DFT results

| compound | space group | case | theory | remark | result |
|---|---|---|---|---|---|
| 4H-SiC | - | Y atom occupying a Si lattice site (Y_Si), ground-state configuration in each charge state | DFT-HSE06 | not checked against measurements | lowest eigenvalue of the elastic dipole tensor in charge state 0 (positive for lattice expansion) 15.2 eV; median of the three elastic dipole tensor eigenvalues for the defect with charge 0 (positive when the crystal tends to expand) 21.6 eV; maximum eigenvalue of the elastic dipole tensor P_ij for q = 0 (positive = expansive) 23.6 eV |
| HfO2 | No. 29 | Hf-site vacancy neighboring a W atom occupying a Hf lattice site (V_Hf–W_Hf), ground-state configuration along the migration path | DFT-HSE06 | a rival form or path lies close; not checked against measurements | P_min (q = -2, E_F at VBM), lowest principal value of the elastic dipole tensor P_ij (P > 0 for expansion) 5.5 eV; second-largest principal value of the elastic dipole tensor P_ij at q = -2 with the Fermi level at the valence band edge (positive sign for expansion) 9.7 eV; largest principal value of the elastic dipole tensor in charge state -2 with the Fermi level at the VBM (positive for lattice expansion) 13.5 eV |